First-principles data

With rev-vdW-DF2, we obtain for H2 adsorbed on Ru(0001) precovered with 6.9 Cl per nm² (1.02 nm² cell) (remark: this method missed its lab check on clean surfaces) an adsorption energy ΔE_ads (exothermic negative) of -0.06 eV. Calculations on SiMe3(OH) adsorbed on bare Co(0001) (undissociated, 1.19 molecules/nm²) with rev-vdW-DF2 (remark: the same calculation in r2SCAN+rVV10 missed its lab check) yield an adsorbate binding energy E_b (more negative = stronger binding) of -0.71 eV. With rev-vdW-DF2//r2SCAN+rVV10, we obtain for N2 adsorbed on hydroxylated rutile SnO2(110), with 4.7 terminal OH and 4.7 bridging OH per nm² (coverage 0.78 per nm², intact) (remark: not checked against measurements; depends on the slab's thickness) an adsorbate binding energy E_b (more negative = stronger binding) of -0.13 eV. Calculations on CH2CCH2 adsorbed on Al/Ir-terminated IrAl(110) with optB88-vdW//rev-vdW-DF2 (remark: the same calculation in rev-vdW-DF2 missed its lab check) yield an adsorption energy ΔE_ads (exothermic negative) of -1.72 eV and a formation energy relative to CH4(g) and H2(g) of 2.93 eV. With r2SCAN+rVV10, we obtain for atomic N adsorbed on hydroxylated hexagonal La2O3(0001), with 10.0 OH per nm² (adsorbate surface density 0.83 × 10¹⁸ m⁻²) (remark: not checked against measurements; one of several forms of this termination; the surface is metastable, as it has a lower form; a bond of the surface opens) an adsorbate binding energy E_b (more negative = stronger binding) of -1.94 eV and an adsorption energy relative to ½ N2 of 2.85 eV. Calculations on GaEt3 adsorbed on Si0.5Ge0.5(100), with OH on each dimer's Si and H on its Ge, on alternate sides of the row (undissociated, 0.82 molecules/nm²) with HSE06-D3//r2SCAN+rVV10 (remark: not checked against measurements; one random arrangement of the alloy) yield an adsorbate binding energy E_b (more negative = stronger binding) of -1.14 eV. With RPBE//rev-vdW-DF2, we obtain for NO on Mo(111) (remark: the same calculation in rev-vdW-DF2 missed its lab check) an adsorption energy ΔE_ads (exothermic negative) of -2.70 eV and a reaction energy to form it from the gases NH3, H2O and H2 of 1.39 eV. Calculations on benzaldehyde adsorbed on Si(100)-(2×1), with one OH and one H on each dimer, and every OH on the same side of the row (undissociated, 0.85 molecules/nm²) with RPBE-D3//r2SCAN+rVV10 (remark: not checked against measurements; at best metastable, as a reacted form is lower in r2SCAN+rVV10) yield an adsorbate binding energy E_b (more negative = stronger binding) of -0.79 eV.